DFT results

Crystal	Symmetry	Theory	Result
NiZnBi<sub>2</sub>O<sub>6</sub>	P2<sub>1</sub>/c, No. 14	r2SCAN+U	average volume of bismuth atoms by Bader partitioning 15.1 Å3; average volume of zinc atoms by Bader partitioning 8.8 Å3; average volume of nickel atoms by Bader partitioning 8.5 Å3; average volume of oxygen atoms by Bader partitioning 11.9 Å3
HfP<sub>2</sub>S<sub>6</sub>	R3, No. 146	r2SCAN+rVV10	average volume of hafnium atoms by Bader partitioning 12.7 Å3; average volume of phosphorus atoms by Bader partitioning 10.9 Å3; average volume of sulfur atoms by Bader partitioning 29.1 Å3
Ba<sub>4</sub>SiP<sub>4</sub>	P-43n, No. 218	r2SCAN+rVV10	average volume of barium atoms by Bader partitioning 29.0 Å3; average volume of silicon atoms by Bader partitioning 9.6 Å3; average volume of phosphorus atoms by Bader partitioning 37.5 Å3
GaCo<sub>4</sub>Sr<sub>2</sub>Si<sub>3</sub>	P4mm, No. 99	r²SCAN	average volume of strontium atoms by Bader partitioning 17.6 Å3; average volume of cobalt atoms by Bader partitioning 15.1 Å3; average volume of gallium atoms by Bader partitioning 18.6 Å3; average volume of silicon atoms by Bader partitioning 18.2 Å3
Ru<sub>2</sub>MgSi	Fm-3m, No. 225	r²SCAN	average volume of magnesium atoms by Bader partitioning 4.5 Å3; average volume of ruthenium atoms by Bader partitioning 18.1 Å3; average volume of silicon atoms by Bader partitioning 12.0 Å3
CuSc<sub>6</sub>Sb<sub>2</sub>	P-62m, No. 189	r²SCAN	average volume of scandium atoms by Bader partitioning 14.5 Å3; average volume of copper atoms by Bader partitioning 34.3 Å3; average volume of antimony atoms by Bader partitioning 40.1 Å3
Ba4WN4Cl2	P21/m	r2SCAN+rVV10	average volume of barium atoms by Bader partitioning 26.8 Å3; average volume of tungsten atoms by Bader partitioning 12.1 Å3; average volume of nitrogen atoms by Bader partitioning 18.7 Å3; average volume of chlorine atoms by Bader partitioning 36.3 Å3
MgTiPdAu	F-43m	r²SCAN	average volume of magnesium atoms by Bader partitioning 5.4 Å3; average volume of titanium atoms by Bader partitioning 10.5 Å3; average volume of palladium atoms by Bader partitioning 23.1 Å3; average volume of gold atoms by Bader partitioning 26.5 Å3